Simulation summary

Calculations on ZrPt3Se8 (space group P2/m) (external pressure of 6 GPa) with GFN1-xTB (tight binding) yield a density of states within about 0.4 eV of the Fermi level of 0.488 states/eV per atom. With rev-vdW-DF2, we obtain for MgSnO2 (space group P21/m) a density of 4.490 g/cm³, a mean distance to the nearest neighbour of 2.043 Å, a lattice constant a of 4.987 Å, a lattice constant b of 3.559 Å, a lattice constant c of 7.494 Å and a β of the conventional cell of 103.3 °. With PBE+D3(BJ), we obtain for WMoS4 (space group R3m) (-1.5% uniaxial strain along [1-100]) (remark: doubtful) a mean electron effective mass of 0.57 electron masses. With revPBE, we obtain for LiMnNbO4 (space group Imma) (remark: not the ground state) a net magnetic moment of 0.71 μB per atom.